First-principles data

Calculations on Zn at the C position in 3C-SiC (charge +4, Zn relaxed off the site, like an interstitial beside a vacancy) with PBEsol (partly with r²SCAN force constants) + T-matrix (remark: not checked against measurements; the defect's scattering is probably a little low; a weak resonance can come from the cell's size; from a small supercell, whose images affect the defect strongly) yield a phonon-scattering resonance frequency f_res of 3.1 THz.
Calculations on N on C's site in C (Fd-3m) (charge +1) with r²SCAN + T-matrix (remark: not checked against measurements) yield a phonon-scattering resonance frequency f_res of 28 THz.